DFT results

trigonal NaFeAlH₆ (P312), neutral V_Fe, cell size N_atoms = 72
functional: r²SCAN
remark: doubtful: the run may have ended in a false, metastable or unconverged electronic or spin state
theoretical energy gap between occupied and unoccupied states: 0.000 eV

Ti2VMoC4 (R3m)
functional: HSE06
remark: doubtful: it includes the strain energy of another functional's geometry
ΔHf: -0.63 eV atom⁻¹

cubic K₂Pt (Fm3̄m), Cs_K, substituted fraction x = 1/16
functional: PBEsol
ΔE_sub: -0.19 eV

rhombohedral HfZrTi₂N₄ (R3̄m), neutral Hᵢ, cell size N_atoms = 32
functional: HSEsol
density of electronic states g(E) within roughly 0.4 eV on either side of the Fermi level: 0.309 states/eV per atom

orthorhombic MgHgS₂ (010) surface (Pmc2₁), film 14.0 angstroms in thickness
functional: HSE06
electron affinity: 4.39 eV

V₂AlC MAX phase (P6₃/mmc), Cu_V, substituted fraction x = 1/16
functional: HSE06
ΔE_sub: 2.66 eV

CoCu6 (R-3m)
functional: BEEF-vdW
density of electronic states g(E) within roughly 0.2 eV on either side of the Fermi level: 0.446 states/eV per atom
spin polarisation in the vicinity of the Fermi level: -33.62 %
maximum spin magnetic moment on a single atom: 1.597 μ_B

cubic Y₂RuNi (Fm3̄m), neutral V_Ru, cell size N_atoms = 32
functional: HSE06
density of electronic states g(E) within roughly 0.4 eV on either side of the Fermi level: 0.470 states/eV per atom

tetragonal Ti₂Mo₂Rh (110) surface (I4/mmm), film 8.8 angstroms in thickness
functional: HSE06
remark: doubtful: it includes the strain energy of another functional's geometry
E_surf: 2.66 J m-2

triclinic Sn₃Si₄C₃ (P1), P_C (site 3 of 3), substituted fraction x = 1/9
functional: r²SCAN
ΔE_sub: -0.81 eV

Ge6Si5C (Pm)
functional: GFN1-xTB (tight binding)
density of electronic states g(E) within roughly 0.4 eV on either side of the Fermi level: 0.110 states/eV per atom

tetragonal Ir₈In (I4/mmm), Co_Ir (next to 2 In and 10 Ir), substituted fraction x = 1/24
functional: r²SCAN
ΔE_sub: -0.14 eV

orthorhombic BaTeI (010) surface (Immm), film 16.2 angstroms in thickness
functional: EV93
theoretical smallest valence-to-conduction band gap at the same k-point: 1.363 eV

SrInAlTe₄, thin (100)-oriented layer, thickness t ≈ 12 Å (ordered-cell indices), Se substitution at the outermost Te sites
functional: HISS
electron affinity: 4.00 eV

cubic LiScNiSi (F4̄3m), neutral Li_Sc, pure-element reservoirs, 32-atom supercell
functional: PBEsol
remark: doubtful
E_f: 1.61 eV

cubic AcSCl (F4̄3m)
functional: HISS
theoretical E_gap: 5.12 eV

monoclinic Fe₂Se₂S (C2)
functional: r²SCAN
density of electronic states g(E) within roughly 0.4 eV on either side of the Fermi level: 0.746 states/eV per atom
E_mix (ref. Fe₂Se₃ and Fe₂S₃, both R3̄c): 15.04 meV/atom

TiNbSi4 (C2/m), (100) surface, 6.8 Å film
functional: LDA
WF: 4.56 eV

cubic CuBC₄N₄ (P4̄3m), Hg_Cu, substituted fraction x = 1/4
functional: PBEsol+SOC
total spin moment per cell: 1 μ_B
maximum spin magnetic moment on a single atom: 0.451 μ_B
highest atom-resolved orbital moment mL in absolute value: 0.000 μ_B

rhombohedral Sc₄PtNi₂Au (101̄0) surface (R3̄m), film 3.9 angstroms in thickness
functional: PBEsol
theoretical E_gap: 0.00 eV

orthorhombic BaAg₅Ga₂ (010) surface (Immm), film 7.5 angstroms in thickness
functional: HSE06
remark: doubtful: it includes the strain energy of another functional's geometry
E_surf: 0.69 J m-2

HfMoGa6 (P4/mmm), neutral Mo vacancy, 32-atom cell, from the pure elements
functional: r²SCAN+SOC
E_f: 0.25 eV

tetragonal Sc₅Pd₄Au (P4/mmm)
functional: vdW-DF2
density of electronic states g(E) within roughly 0.2 eV on either side of the Fermi level: 0.780 states/eV per atom

trigonal Bi₄As₂S₃ (P3̄m1), Se_As, substituted fraction x = 1/8
functional: r²SCAN+D3(BJ)
a: 4.136 Å
c-axis lattice parameter: 16.07 Å
average distance from the dopant site to its 6 nearest neighbors: 3.038 Å
change in cell volume per atom: 0.700 %